Q: What does r2SCAN+rVV10 give for a two-dimensional crystal of SnZrS2Se2 (+0.5% in-plane biaxial strain) (remark: doubtful)?
A: The E_vac − E_CBM is 6.30 eV.

Task: estimate the r²SCAN result for a sheet of Sn2SeTe.
Answer: E_vac − E_CBM 3.26 eV